First-principles data

Formula; Symmetry; Case; Method; Remark; Stable q (core site, E_F − E_V = E_g/2) [e]; Lowest-formation-energy charge state in the bulk crystal, E_F at midgap [e]; ε(+1/0) − E_VBM,bulk at the core [eV]
elemental silicon (Si); Fd-3m; Zr_Si at a 60-degree perfect dislocation, Burgers vector 1/2⟨110⟩, line along ⟨110⟩, glide plane (111), core structure: glide set, with a 5/7 ring and its core atoms paired along the line, one defect per 15.4 Å of line; HSE06 on r2SCAN geometries; not checked against measurements; 0.00; 0.00; 0.41